Calculated properties

Compound, Case, Method, Remark, Result
the reaction H2* → 2 H* on Rh(211) precovered with 2.8 CH2CHCH2 per nm², 1.07 nm² cell, optB88-vdW//rev-vdW-DF2, "the same calculation in rev-vdW-DF2 missed its lab check on clean surfaces' barriers; an adsorbed state may be short-lived; it may split as it lands; the barrier may be too high, as the path starts above the reactants' lowest state", activation barrier from the adsorbed reactant 0.36 eV
H2O* → OH* + H* on ethylbenzene-precovered Mo(110) (1.7 molecules/nm²), "1.75 nm² cell, PhEt: ethylbenzene", optB88-vdW//rev-vdW-DF2, the same calculation in rev-vdW-DF2 missed its lab check on clean surfaces' barriers; the search may have missed a lower arrangement of the layer, activation barrier from the adsorbed reactant 0.51 eV; reverse activation barrier from the separately adsorbed products 1.90 eV
conversion of the ring species cyclo[CCCH2CH2CHCHCH2CH2]* to cyclo[CCCH2CH2CCHCH2CH2]* with release of H* onto Ir(100), -, rev-vdW-DF2, this method missed its lab check, activation barrier from the adsorbed reactant 0.19 eV